DFT results

- bare Si(100), with buckled dimers (p(2×2)) versus methylated amorphous SiO2 (a model of SiOCH), with 2.8 Si-CH3 and 1.4 OH per nm², initial uptake of Ge2H6 with no inhibitor, precursor at 10 Pa: transition-state theory on HSE06-D3(BJ)//r2SCAN+rVV10 (no better than guessing on published processes) (remark: r2SCAN+rVV10 missed its lab check on sticking probabilities; first steps on ideal surfaces, not a film's selectivity; one patch of a glass that a learned potential made; the slab may have a lower form; this approach missed its lab check on selectivity) log10 S at 400 °C (S being the uptake rate on bare Si divided by that on SiOCH) 14.6, log10 S at 500 °C (S being the uptake rate on bare Si divided by that on SiOCH) 13.1, log10 S at 600 °C (S being the uptake rate on bare Si divided by that on SiOCH) 11.1